Calculations on LaPt3P (space group I4mm) with DFT (r2SCAN) yield a magnetization M of 0.00 Bohr magnetons per atom.